First-principles data

We ran PBE on NaAgO (space group F-43m, No. 216) and found that its wavenumber of the lowest-lying optical phonon at the Brillouin zone centre (negative if imaginary) is 101.3 cm⁻¹. We ran r2SCAN+rVV10 on hafnium ditelluride (space group P-3m1, No. 164) (-4.5% uniaxial strain along [1-100]) and found that its wavenumber of the lowest-lying optical phonon at the Brillouin zone centre (negative if imaginary) is 94.43 cm⁻¹. When TaRu2Co3 (space group P3m1, No. 156) is calculated with MACE-MPA-0 (machine-learned potential), the wavenumber of the lowest-lying optical phonon at the Brillouin zone centre (negative if imaginary) is 49.85 cm⁻¹. When Bi4Te2Se (space group R-3m) (+0.8% uniaxial strain along [1-100]) is calculated with PET-OMAD-S+D3(BJ) (machine-learned potential), the wavenumber of the lowest-lying optical phonon at the Brillouin zone centre (negative if imaginary) is 37.70 cm⁻¹. When SrScGaO4 (space group I4mm, No. 107) is calculated with MACE-MPA-0 (machine-learned potential), the wavenumber of the lowest-lying optical phonon at the Brillouin zone centre (negative if imaginary) is -220.3 cm⁻¹. We ran PET-OMat-S (machine-learned potential) on a nanosheet of Sb2SeTe2 (+2.4% biaxial strain in its plane) and found that its wavenumber of the lowest-lying optical phonon at the Brillouin zone centre (negative if imaginary) is 45.56 cm⁻¹. When Mn3Co2PtGe6 (space group Cmmm, No. 65) is calculated with PET-OMat-S (machine-learned potential), the wavenumber of the lowest-lying optical phonon at the Brillouin zone centre (negative if imaginary) is -134.6 cm⁻¹. We ran PBE+D3(BJ) on ordered GaSe0.5S0.5 (space group R3m, No. 160) and found that its wavenumber of the lowest-lying optical phonon at the Brillouin zone centre (negative if imaginary) is 62.40 cm⁻¹.